Calculations on CsScSe2 in P-3m1, #164 with SCAN yield a calculated band gap of 1.78 eV. With rSCAN, we obtain for MoPtAl2 in P4/mmm, #123 (biaxial ε_∥ = -1%, (001) plane) a volume of 14.6 Å3/atom. With hybrid DFT (HSE06), we obtain for SrCa2Ga3 in P4/mmm, #123 a volume of 26.4 Å3/atom. With revTPSS, we obtain for TlSbF4 in C2 (-2% biaxial strain in the (001) plane) a calculated band gap of 4.41 eV. With PET-OMAD-S (machine-learned potential), we obtain for SrMg2Zr3N6 in C2/m, #12 a v_t (polycrystal) of 4.455 km s⁻¹ and a Θ_D (elastic) of 633.3 K. With DFT (r2SCAN), we obtain for Ti3RuAg4 in P4/mmm, #123 (remark: doubtful) a spin polarization around the Fermi energy of 9.95 %. With DFT (r2SCAN), we obtain for SrSi (strontium monosilicide) in R-3m, #166 a c-axis resistivity scaling figure of merit (ρ_0λ) of 127.4 10⁻¹⁶ Ω m². With MACE-MPA-0 (machine-learned potential), we obtain for Ti6Ga2N in I4/mmm, #139 (remark: doubtful) an incompressibility of 137 GPa.